DFT results

Task: estimate the HSE06 result for monoclinic Ta₃WMo (001) [C2/m] (11.1 Å thick).
Answer: calculated band gap 0.00 eV

Task: estimate the HSE06 result for monoclinic Ca₂BiF (001) [P2₁/c] (3.4 Å thick).
Answer: calculated band gap 1.42 eV